| Formula | Space group | System | Functional | Remark | E_surf [J m⁻²] |
|---|---|---|---|---|---|
| NiTeSe(112̄0) surface | No. 156 | 5.6 Å thick film | MACE-MPA-0 (machine-learned potential) | - | 0.5 |
| InScO3 | C2/m | (001) surface, 6.6 Å film | PET-OMat-S (machine-learned potential) | - | 0.7 |
| rock-salt ZrN | Fm-3m | (110) surface, 6.4 Å film | PBEsol | - | 3.0 |
| Al₂NP(112̄0) surface | No. 156 | 6.9 Å thick film | PBEsol | - | 0.5 |
| CoFe₄(001) surface | No. 139 | 7.0 Å thick film | PBEsol | - | 3.0 |
| L10 CoPt | P4/mmm | (110) surface, 5.6 Å film | EAM (force field) | - | 2.5 |
| Ni₂PrB₂C(100) surface | No. 139 | 7.2 Å thick film | PBEsol | - | 2.2 |
| BiSeCl(010) surface | No. 62 | 8.3 Å thick film | MS2 | doubtful: it includes the strain energy of another functional's geometry | 0.3 |
| zircon-type YAsO4 | I41/amd | (110) surface, 7.5 Å film | r2SCAN | - | 1.0 |
| PdRuSi₄(112̄0) surface | No. 166 | 8.1 Å thick film | PBE | - | 1.1 |
| w-AlN(101̄0) surface | - | 10.8 Å thick film | vdW-DF-cx | doubtful: it includes the strain energy of another functional's geometry | 2.7 |
| delafossite ScCuO₂(101̄0) surface | No. 166 | 5.5 Å thick film | PBEsol | - | 1.4 |